DFT results

Within LC-ωPBE-D3(BJ)/SMD//B3LYP-D4, breaking of the Si–O bond in the SiO2 model compound Si(OSiH3)3-OSiH3 by the HO2⁻ ion (its O–O bond remaining unbroken) under aqueous conditions (3 extra explicit H2O, [etchant] = 1 M, associative pathway) (remark: this method missed its lab check) is found to have a Gibbs free energy barrier at 25 °C (largest rise from the reactants or any preceding minimum) of 62.3 kJ mol⁻¹ and a log10 of the Eyring rate constant per bond (s⁻¹) at 25 °C and 1 M etchant of 1.9.